Calculated properties

[phonons at Γ and the response to a field (r2SCAN+rVV10)] beta-As2Te3 [R-3m], temperature: 300, bands: hse06, carriers: holes, doping: 19: effective phonon energy for polar optical scattering = 19 meV